Simulation summary

otherwise H-saturated Si(110), reaction SiH3Cl(g) → SiH2Cl* + H* (dissociative adsorption) at two bonded surface atoms (bare Si and bare Si), 1.25 nm² cell; transition-state theory on rev-vdW-DF2//r2SCAN+rVV10 (remark: r2SCAN+rVV10 missed its lab check on barriers); log₁₀ of the first-order rate constant for reaction from the adsorbed state, in s⁻¹, at 800 °C 10.9; log₁₀ of the first-order rate constant for reaction from the adsorbed state, in s⁻¹, at 1000 °C 11.1
aqueous cleavage of the Si-O bond of Si(OH)2-O in the ring Si(OH)2O(SiH2O)4 (a cluster model of SiO2) by HF, 3 further explicit waters, etchant at 1 mol/L, associative path; PBE0-D3(BJ)/SMD//B3LYP-D4 (remark: this method missed its lab check; the change with temperature is unreliable); log10(k_Eyring/s⁻¹) per bond at 80 °C with 1 mol/L etchant 3.8